Within r²SCAN ΔSCF on r²SCAN+rVV10 geometries, a Si atom (bonded to 2 H and 2 N) of intact adsorbed SiH2(NHtBu)2 on dried amorphous SiO2 substrate with exposed, strained silicon sites and 1.4 × 10¹⁴ free OH groups per cm² (coverage 0.69 per nm²) (remark: its lab check passed, but had no case like this; one small patch, and a learned potential made the glass; the surface is metastable, as it has a lower form) is found to have an EB(Si 2p3/2) (adsorbate-free surface E_vac = 0, calibrated to one experimental line) of 107.81 eV, a Si 2p3/2 core-level shift with respect to the substrate line of -1.00 eV, an initial-state component of the Si 2p3/2 binding energy shift with respect to the substrate line of -0.59 eV and a final-state relaxation term in BE(Si 2p3/2) − BE(substrate Si 2p3/2) of -0.41 eV.